Calculated properties

We ran r2SCAN+rVV10//rev-vdW-DF2 on SiH2Cl adsorbed on the Ni/Si-terminated (111) surface of NiSi precovered with 1.3 iPr-amd per nm² (1.54 nm² cell, iPr-amd: N,N'-diisopropylacetamidinate) (remark: the same calculation in rev-vdW-DF2 missed its lab check on clean surfaces; the clean surface's cell may differ in width) and found that its change in E_ads with respect to the pristine surface (positive = less strongly bound) is 0.05 eV.
We ran PBEsol + non-self-consistent spin-orbit coupling on rescaled r2SCAN geometries on a freestanding 0.84-nm-thick (10-10)-oriented thin film of molybdenum monophosphide (#187) (thickness: 6 atomic layers, termination: asymmetric (P on top), adsorbate: O (ordered, top side only), coverage: 9.7 atoms/nm²) and found that its DOS(EF) normalised by the number of atoms in the conductor is 0.466 states/(eV atom).
We ran r2SCAN+rVV10//rev-vdW-DF2 on the step in which adsorbed Cu(dmap)2 gives adsorbed Cu(CH3N(CH3)CH2C(CH3)O)(dmap) and adsorbed H on Al-terminated θ-CuAl2(001) precovered by 2.7 CH3CH(CH2)CH3 per square nanometre (1.83 nm² cell, dmap: 1-dimethylamino-2-propoxide) (remark: the same calculation in rev-vdW-DF2 missed its lab check on clean surfaces' barriers; the surface itself rearranges; the search may have missed a lower arrangement of the layer; it binds differently on the clean surface) and found that its ETS(covered) − ETS(clean), both relative to the gas phase is 0.22 eV.
When CHOH(ads) on (CH3)3CN-precovered Mo(110) with a (CH3)3CN areal density of 1.7 × 10^14 cm⁻² (in-plane cell area 1.75 nm²) is calculated with r2SCAN+rVV10//rev-vdW-DF2 (remark: the same calculation in rev-vdW-DF2 missed its lab check on clean surfaces), the formation energy relative to CH4(g), H2O(g) and H2(g) is 0.97 eV.
We ran rev-vdW-DF2 on the reaction IrCl(CO)3* → Ir(CO)3* + Cl* on Si-terminated IrSi(011) (axes b < a < c) precovered with 3.8 N(CH3)2 per nm² (in-plane cell area 1.57 nm²) and found that its Ir-Cl bond length in the transition state (breaking bond) is 2.95 Å, its ν‡ (magnitude of the imaginary frequency, fixed slab) is 45 cm⁻¹, its net Bader charge of the adsorbate at the transition state is -1.59 e and its ZPE(TS) − ZPE(reactant state) is 0.00 eV.
When vacancies created by randomly removing Al atoms in Zr3Al (#221) (5.8 defects per 100 lattice sites, i.e. 23% of the Al sublattice, static lattice, directionally averaged) is calculated with PBEsol + Kubo-Greenwood (remark: the extrapolation to zero broadening is over 20% unsure; may be somewhat high, as the method gives the perfect crystal a resistivity too), the residual electrical resistivity is 53.2 μΩ·cm and the ρ_res/c (c = defect concentration) is 9.2 μΩ cm per % of sites.
We ran RPBE//r2SCAN+rVV10 on the etch step (*Ge)GeH3 + *Ge-H → *Ge + *Ge + GeH4(g) (GeH4 leaving, with a neighbour's H; once the site has reacted with 2 H2) on H-terminated Ge(111) (one H per surface Ge atom) (simulation cell of 1.25 nm²) (remark: r2SCAN+rVV10 missed its lab check on barriers) and found that its activation energy Ea is 0.88 eV.
When an O atom (bonded to 1 In and 2 Ga; 2.51 Å from the defect) at an O vacancy (charge +2; the missing O was bonded to 1 In and 2 Ga; nearest metals Ga at 1.7 Å, Ga at 2.0 Å, In at 2.5 Å, Ga at 3.0 Å and Ga at 3.0 Å) in amorphous In-Ga-O with In:Ga = 1:2 is calculated with r²SCAN (remark: not checked against measurements; a learned potential made the glass; without the cell's charged background, about 0.2 eV higher per unit of positive charge; with the core hole its sign may differ), the O 1s binding energy shift without final-state effects, relative to the O average in the defect-free film is -0.03 eV and the O 1s binding energy shift without final-state effects, relative to the same atom in the absence of the defect is 0.45 eV.
We ran r²SCAN on HfO2 (Pca2₁) doped with Ce at 12.5% of the cation sublattice (biaxially strained (-2%) (111) film, single Hf28Ce4O64 SQS, coherent polarization reversal through the tetragonal structure) (remark: the same calculation in r2SCAN+rVV10 missed its lab check; the tetragonal structure is distorted; real films switch at far lower fields) and found that its Ec (intrinsic, max. path slope, forward) is 19.1 MV/cm and its homogeneous-switching coercive field from the path's steepest slope, backward is 12.0 MV/cm.
We ran ωB97X-D3(BJ) on gaseous Sc(NHMe)3⁻ (doublet, anion of: tris(methylamido)scandium) (remark: the ion is at best metastable) and found that its center-to-ligand Sc-N separation is 2.040 Å, its smallest angle subtended at scandium by two bonded nitrogen atoms is 108 ° and its max. bond angle N-Sc-N is 112 °.
When a Pt substitutional on Y in YAl3N4 (#8) (ordered alloy, chemical potentials referenced to the elemental phases) is calculated with HSE06 (remark: a hybrid suits this metal reservoir poorly; not checked against measurements), the formation energy (charge -2, Fermi level at VBM) is 10.38 eV and the formation energy (charge -3, Fermi level at VBM) is 14.05 eV.
When the reaction Rh(MeCp)(chd)* → Rh(cyclo[C(CH2)CHCHCHCH])(chd)* + H* on Rh(211) precovered with 11.2 H per nm² (1.78 nm² cell, chd: 1,3-cyclohexadiene) is calculated with harmonic transition-state theory on r2SCAN+rVV10//rev-vdW-DF2 (remark: the same calculation in rev-vdW-DF2 missed its lab check on clean surfaces' barriers; the saddle has no imaginary mode on a rigid slab; the slab's lower magnetic state isn't used; may be too fast, as any rise to the separated fragments isn't counted), the log10 of the reactive sticking probability at 300 °C, assuming no blocking by the layer is 0.0.
We ran HSE06-D3(BJ) on r2SCAN+rVV10 geometries on a bilayer of ZrSSe (S-Zr-Se from the bottom) midway between AbC AbC and AbC BcA stacking (stacking listed bottom to top, anions in uppercase) (remark: not checked against measurements; sensitive to the layer spacing, which this method didn't relax) and found that its relative energy with respect to AbC AbC stacking is 40.42 meV per unit cell.
We ran HISS on an extra H₂O molecule, whole or dissociated into two OH groups, in amorphous In-Ga oxide (In:Ga = 2:1) (Fermi level at the conduction band minimum, against water vapour) (remark: a learned potential made the glass; not checked against measurements, and a related check on crystals missed; without dispersion) and found that its σ(E_f) over sites next to voids, two-hydroxyl form, q = 0 is 0.42 eV and its σ(E_f) over sites next to voids, molecular form, q = 0 is 0.60 eV.
We ran r²SCAN on a Ga atom (bonded to 4 O at 1.82 to 1.87 Å) in amorphous Ga2O3 (defect-free, quenched sample 6) (remark: such values missed their lab check; a learned potential made the glass) and found that its ⁷¹Ga QCC (C_Q) is 9.1 MHz and its ηQ is 0.53.
When a complex of a C substitutional on O and a Ca substitutional on Al in alpha-aluminium oxide (charge-state-specific ground-state geometry) is calculated with r²SCAN (remark: the pair may not be bound; the supercell may bias an open shell's anisotropy; not checked against measurements), the rate of change of the formation energy with equibiaxial tensile strain in (001), charge -2, Fermi level at the top of the valence band is -758 meV/%, the lowest slope of formation energy vs. tensile strain among defect orientations, uniaxial stress along [100], charge -2, Fermi level at the valence band maximum is -280 meV/% and the formation energy change per unit tensile strain under [100] uniaxial stress, highest value over orientations, q = -2, EF at the valence band maximum is -257 meV/%.
When the aqueous reaction H3PO4 + AlCl2(SbH2)(H2O) → P(O)(OH)2(OAlCl2(H2O)) + SbH3 (undissociated molecules at 1 mol/L in pure water, no explicit solvent) is calculated with DLPNO-CCSD(T)/CBS//B3LYP-D4 plus ωB97M-V/SMD solvation (remark: checked against only a few measurements), the ΔG_rxn at 25 °C is -112.7 kJ/mol.
We ran HSE06 on r2SCAN geometries on cubic SrTiO3 (Pm-3m) with Nb at 6.25% of the Ti positions and a dopant density of 1.0 × 10²¹ /cm³ (neutral dopants on a regular lattice, r2SCAN cell of the dopant-free crystal, SOC off) (remark: this method missed its lab check; forms that distort the whole host were lower) and found that its calculated bandgap shift of the undoped host with the same number of added electrons and a uniform compensating background is 0.056 eV, its electron optical effective mass (undoped host, same electron concentration, jellium background) is 0.682 mₑ and its Drude plasma frequency of the pristine host with the same electron concentration and a uniform compensating background is 1.46 eV.
We ran r2SCAN ΔSCF on r2SCAN+rVV10 geometries on a surface Ge atom (bonded to H, Si and Ge, and to Ru of the adsorbate; 1.4 Å below the adsorbate-free surface's top heavy atom) beside reacted RuO4 (split into O2Ru (on Ge and Si), O (on Si) and O (on Ge and Si)) on (100) surface of Si0.5Ge0.5 with each dimer capped by OH at silicon and H at germanium, the groups alternating sides along the row (at a coverage of 0.82/nm²) (remark: its lab check passed, but had no case like this; one random arrangement of the alloy; a 3p hole stands in for the 3d one; other products may be lower) and found that its BE(Ge 3d5/2) relative to E_vac of the surface prior to adsorption (single-line experimental calibration) is 33.43 eV, its Ge 3d5/2 binding energy shift relative to the substrate peak is 0.12 eV, its initial-state Ge 3d5/2 chemical shift referenced to the substrate signal is -0.09 eV and its final-state relaxation term in BE(Ge 3d5/2) − BE(substrate Ge 3d5/2) is 0.21 eV.
We ran binary-encounter-Bethe (BEB) theory on G0W0 levels//ωB97X-D3(BJ) on gaseous Rh(acac)(C2H4) (name: (acetylacetonato)(ethylene)rhodium) (remark: not checked against measurements) and found that its total cross section for ionization by electron impact at 8 eV is 0.175 Å², its total cross section for ionization by electron impact at 10 eV is 1.37 Å², its total cross section for ionization by electron impact at 12 eV is 3.03 Å², its total cross section for ionization by electron impact at 15 eV is 6.12 Å², its total cross section for ionization by electron impact at 20 eV is 12.3 Å² and its total cross section for ionization by electron impact at 30 eV is 21.2 Å².
When MoCl5* → MoCl4* + Cl* on the Si-terminated tetragonal MoSi2(112) surface with 6.5 CH3/nm² preadsorbed (in-plane cell area 1.24 nm²) is calculated with rev-vdW-DF2 (remark: this method missed its lab check on clean surfaces' barriers; the layer has a lower arrangement that the search missed; the surface itself rearranges; may include a further rebuilding of the surface; any barrier to entering the layer is left out), the apparent activation barrier, referenced to the gas-phase reactant is -0.69 eV.
When an excess Ta atom in non-crystalline Ti38B25N37 (optimized from starting points in the largest free-volume pockets, avg. over sites) is calculated with RPBE on r2SCAN geometries (remark: not checked against measurements; a learned potential made the glass; the glass settled further at some sites), the solution energy with bulk tantalum as the reference state is -0.09 eV.
We ran HSE06 on a complex of a Zr substitutional on La and interstitial O in hexagonal lanthanum(III) oxide (charge +2, spin 1/2, about C1 symmetry, nucleus: La with 7 O at 2.34 to 2.74 Å, 4.76 Å from the atom with the most spin) and found that its spin-up minus spin-down electron count in the atom's Voronoi cell is 0.002 electrons and its net p-electron spin within the atom's projector augmented-wave sphere is 0.001 electrons.
When an excess Ge atom in non-crystalline Si4O5N2 (q = +2, midgap Fermi level, mean over the most stable site in each supercell) is calculated with PBEsol on r2SCAN geometries (remark: not checked against measurements; a learned potential made the glass), the solution energy with bulk germanium as the reference state is 2.61 eV and the E_sol (ref. free Ge atom) is -1.54 eV.
We ran ωB97X-D3(BJ) on gaseous doublet RuH2F3 (remark: a species has a lower, rearranged form; a species is a high-lying doublet, not what would really form) and found that its dipole moment is 0.96 D.
When an In atom (with a share of the trapped electrons; neighbours O at 2.11, 2.22, 2.27 and 2.34 Å; nearest metal Zn at 2.57 Å; 1.97 Å from the defect) at an O vacancy with one H 2.0 Å away (charge -1; as H on metal; the missing O was bonded to 3 In and 1 Zn; the metals nearest to the vacant site are Zn at 1.5 Å, In at 2.0 Å, In at 2.3 Å, In at 2.8 Å and In at 3.0 Å) in amorphous In-Zn oxide (In:Zn = 1:1) is calculated with LAK on r2SCAN geometries (remark: such values missed their lab check, which had only other elements; a learned potential made the glass; it may ionize in a larger cell; metals trap two of the electrons, and in HSE06 such forms are almost never as stable as charge +1), the C_Q(¹¹⁵In) is -416 MHz and the ηQ is 0.60.
When SiClF2* → SiClF* + F* on Si-terminated HfSi(210) (b < c < a) is calculated with RPBE//rev-vdW-DF2 (remark: not checked against measurements), the ΔE of reaction with adsorbates at infinite separation is -0.13 eV.
When the nearest metal to an H on metal at an O vacancy holding one H (charge -1; with two electrons trapped on metals) in amorphous Ga-Zn-O with Ga:Zn = 1:1 is calculated with r²SCAN (remark: such values missed their lab check; a learned potential made the glass; some sites may ionize in a larger cell; some sites include a lasting rearrangement of the glass), the ⁷¹Ga nuclear quadrupole coupling constant C_Q (mean absolute value, 11 sites with Ga in that position) is 18.0 MHz, the lower end of the range of unsigned ⁷¹Ga quadrupole couplings C_Q at 11 such gallium sites is 9.2 MHz, the max abs(C_Q) of ⁷¹Ga for 11 sites with Ga as that atom is 30.2 MHz and the 1σ spread in the absolute ⁷¹Ga quadrupole coupling constant C_Q across 11 sites where the atom is Ga is 5.6 MHz.
When a complex of a N substitutional on O and a vacant Zn site in zinc monoxide (spin magnetic moments of 2 and 1 μB in charge states -1 and -2, respectively) is calculated with HISS + one-dimensional multiphonon theory with HSE06 coupling (remark: one charge is never the lowest (negative U); from an extrapolated curve; other routes probably dominate; depends on where the coupling is taken; such values missed their lab check badly, and real capture can be far faster), the direct MPE hole capture cross section at 300 K (initial charge -2) is 9.5e-19 cm².
When β-Ga2O3:V (C2/m) with [V] = 1.6×10²¹ cm⁻³ (4.17% of the Ga sites) (neutral dopant in a periodic supercell, site coordinated by 6 O, undoped r2SCAN lattice parameters, Cs site symmetry, without SOC) is calculated with HSE06 on r2SCAN geometries (remark: not checked against measurements), the calculated mean position of the lowest impurity band in the majority spin channel within the gap above E_VBM is 1.41 eV, the calculated bottom of the lowest majority-spin impurity band in the gap, above the valence band edge is 1.39 eV, the calculated lowest spin-majority gap impurity band, upper edge above the VBM is 1.43 eV, the lowest in-gap impurity-band filling (majority spin) is 100 %, the V contribution to the lowest impurity band within the band gap, majority-spin channel is 83 % and the V-neighbor share of the lowest majority-spin in-gap impurity band is 10 %.
We ran transition-state theory on HSE06-D3(BJ)//r2SCAN+rVV10 on the reaction O-H* + O-Ti(OiPr)3* → (O)2Ti(OiPr)2* + iPrOH (later ligand exchange; following O-H* + Ti(OiPr)4 → O-Ti(OiPr)3* + iPrOH; the grafted Ti is bonded to two O and one OH of the surface) on amorphous Ta2O5 with 4.7 OH per nm² (1.27 nm² cell) (remark: r2SCAN+rVV10 missed its lab check on barriers; one patch of a glass that a learned potential made; the products lie above the transition state) and found that its log10 of the rate coefficient in s⁻¹ for crossing the barrier from the path's starting point at 100 °C is 10.7, its log10 of the rate coefficient in s⁻¹ for crossing the barrier from the path's starting point at 200 °C is 11.0, its log10 of the rate coefficient in s⁻¹ for crossing the barrier from the path's starting point at 300 °C is 11.3 and its log10 of the rate coefficient in s⁻¹ for crossing the barrier from the path's starting point at 400 °C is 11.5.
We ran ωB97M-V/C-PCM//B3LYP-D4 with no outer waters and a literature proton hydration energy on the aqueous deprotonation step [TaO(C3H2O4)(OH)2(H2O)]⁻ → [TaO(C3H2O4)(OH)3]²⁻ + H⁺ (ligand, in any protonation state: malonate) (remark: the same calculation in ωB97M-V/SMD missed its lab check) and found that its pK_a at 25 °C is 7.9.